Calculated properties

Crystal & System & Theory & Remark & Result \\
\hline
corundum (aluminum oxide) & C interstitial (Cᵢ), net charge 0 e & DFT (r2SCAN) & such values missed their lab check, which had only other elements & initial-state shift in Al 2p core-electron binding energy (ΔCEBE) from its perfect-crystal value, for a single atom 1.9 Å from the defect center -0.77 eV; initial-state shift in Al 2p core-electron binding energy (ΔCEBE) from its perfect-crystal value, for a single atom 2.0 Å from the defect center -0.57 eV; initial-state Al 2p BE shift vs. pristine bulk (one atom at 2.3 Å from the defect center, lower-valued of 2 distinct environments there) 0.05 eV; Al 2p BE shift vs. defect-free bulk in the initial-state approximation (single atom 2.3 Å from the defect centre, higher-valued of 2 environments at this distance) 0.47 eV; initial-state shift in Al 2p core-electron binding energy (ΔCEBE) from its perfect-crystal value, for a single atom 2.9 Å from the defect center 0.11 eV \\
2H-aluminum nitride & N vacancy complexed with a substitutional Ga impurity at the Al site (VN–GaAl), net charge -1 e & DFT (r2SCAN) & such values missed their lab check, which had only other elements & initial-state shift in Al 2p core-electron binding energy (ΔCEBE) from its perfect-crystal value, for a single atom 2.1 Å from the defect center 0.07 eV; Al 2p binding-energy shift from the defect-free crystal in the initial-state approximation (average of 2 atoms 2.4 Å from the defect center) -0.27 eV; average initial-state Al 2p core-level shift (CLS, binding-energy scale) from pristine bulk for 2 atoms in the shell 3.2 Å from the defect center, lower in value of the shell's 2 environments -0.55 eV; aluminum 2p initial-state chemical shift in binding energy, referenced to the perfect lattice and averaged over the 2 atoms in the higher-valued of 2 distinct sets lying 3.2 Å from the centre of the defect -0.44 eV; initial-state shift in Al 2p core-electron binding energy (ΔCEBE) from its perfect-crystal value, for a single atom 3.9 Å from the defect center -0.41 eV; initial-state shift in Al 2p core-electron binding energy (ΔCEBE) from its perfect-crystal value, for a single atom 4.0 Å from the defect center -0.71 eV \\